First-principles data

We ran GGA-PBEsol on tetragonal As4 Be1 Cd1 Si2 (I-4) (remark: doubtful) and found that its electron band mass is 0.24 m₀.
We ran LDA on C14H9I (Pnma) and found that its electron band mass is 1.97 m₀.